Computed values

- orthorhombic Al4Pd (Ccce): PET-OMat-S (machine-learned potential) formation enthalpy -0.25 eV atom⁻¹
- Ta3WS8 (Cmmm): r²SCAN DOS within ~0.4 eV of E_F 0.507 states/eV per atom